Simulation summary

[r2SCAN+rVV10] WAlO5 (space group P-421m): largest atomic moment = 0.56 μB, magnetisation = 0.00 T, lead of parallel spins over the best other order = -19 meV per magnetic atom